Compound, Case, Method, Remark, Result
olivine-type Mg2SiS4, antisite S on the Si sublattice (SSi), r2SCAN with HSE06 band edges, -, number of unpaired electrons per defect of charge +2 0.00; number of unpaired electrons per defect of charge 0 0.00; number of unpaired electrons per defect of charge -1 1; number of unpaired electrons per defect of charge -2 0.00; number of unpaired electrons per defect of charge -4 0.00
tetragonal perovskite PbTiO3, "Cl on the O site (ClO), 1b site (0.5, 0.5, 0.84)", hybrid DFT (HSE06), further charges may be stable, (+/0) level relative to the valence band maximum 2.32 eV; (+/0) level's depth below the conduction band minimum 0.80 eV